First-principles data

compound; symmetry; case; theory; remark; result
Y2Ni2BiSb; R3m; -; LAK; -; electron effective mass 0.66 m_e
W₂Si₃C₅; R3m; -; SCAN; -; density of states within about 0.2 eV of the Fermi level 0.274 states/eV per atom
In₂GeSiO₇; Cm; +0.75% equibiaxial strain in (100); HSE06@PBE; -; computed smallest direct gap 3.892 eV
HfSnTe₄; Imma; -; AM05; doubtful: it includes the strain energy of another functional's geometry; formation energy -0.4 eV/atom